At the DFT-r2SCAN level, monoclinic Al₃PtY (space group #11) shows a plasma frequency of 4.50 eV, a rms Fermi velocity of 6.39 ×10⁵ m/s, a resistivity times mean free path of 16.0 ×10⁻¹⁶ Ω m², a lowest plasma frequency of 3.10 eV, a highest plasma frequency of 5.96 eV and a resistivity times mean free path along best axis of 9.28 ×10⁻¹⁶ Ω m².
At the r2SCAN+rVV10 level, trigonal SnLa₂Cl₂ (space group #164) shows a mean Bader basin volume (La) of 24.0 Å³, a mean Bader basin volume (Sn) of 45.8 Å³ and a mean Bader basin volume (Cl) of 29.1 Å³.
According to DFT-r2SCAN, orthorhombic SnBaF₄ (space group #63) has an electron mass (along c) of 0.56 m_e and an electron mass (along a) of 5.0 m_e.
At the r2SCAN+rVV10 shifted to the HSE06 gap level, NaMnScTe3 (space group Cmcm) shows a refractive index at long wavelengths of 2.91, an electronic permittivity of 8.46, a refractive index at 589 nm of 4.10, a birefringence at long wavelengths of 0.283, a birefringence at 589 nm of 1.332 and an onset of direct absorption at 1 per μm of 1.90 eV.
At the DFT-r2SCAN level, hexagonal Co₃Mg₂P (space group #194) shows a largest spin moment within a sphere of 1.58 μB.
According to DFT-r2SCAN, hexagonal Nb₂GeB (space group #194) has an electrons per atom (filled shells, Nb 4d) of 4.2, a band centre from the Fermi level (filled shells, Nb 4d) of -2.73 eV, an electrons per atom (filled shells, Ge 4s) of 1.3, a band centre from the Fermi level (filled shells, Ge 4s) of -8.73 eV, an electrons per atom (filled shells, Ge 4p) of 2.7 and a band centre from the Fermi level (filled shells, Ge 4p) of -2.91 eV.
According to r2SCAN+rVV10, hexagonal AgRbS (space group #194) has an energy above hull of 0.0 meV/atom, a cohesive energy of 3.14 eV/atom and a density of 4.75 g/cm³.
At the DFT-r2SCAN level, hexagonal MnNd₄OSe₆ (space group #186) shows a mean field temperature without 4f moments of 111 K, a Curie Weiss temperature without 4f moments of -124 K, a magnon bandwidth of 11 meV and a fastest magnon speed of 5.7 km/s.
At the DFT-r2SCAN level, orthorhombic CrAlMgS₄ (space group #74) shows an elastic constant (C44) of 57.0 GPa, an elastic constant (C55) of 54.4 GPa and an elastic constant (C66) of 34.4 GPa.
According to r2SCAN+rVV10 shifted to the HSE06 gap, triclinic C₁₈H₁₄N₄O₆Zn (space group #2) has a calculated onset above band gap of 0.13 eV, an onset of direct absorption at 10 per μm of 2.57 eV, a direct absorption at 589 nm of 0.00 per μm and an efficiency of an ideal solar cell 0.5 μm thick by direct absorption of 16.8 %.
At the DFT-r2SCAN level, tetragonal Zn₂LaGe₂ (space group #139) shows a wavelength (dip in reflectance) of 400 nm and a reflectance (dip in reflectance) of 56 %.
According to DFT-r2SCAN, Fe3Pd (space group P4/mmm) has an absorption of a small sphere in water (400 to 700 nm) of 16 μm²/μm³ and an absorption of a small sphere in water (700 to 1350 nm) of 4.9 μm²/μm³.